Computed values

compound  space group  functional  remark  ΔE_mix vs. Pbcn GeO₂ and Pbcn SiO₂ [meV atom⁻¹]
ordered Si₀.₂₅Ge₀.₇₅O₂  P2  PBEsol+D3(BJ)  doubtful: it includes the strain energy of another functional's geometry  11.71
Si3GeO8  P2  PBEsol+D3(BJ)  doubtful: it includes the strain energy of another functional's geometry  13.14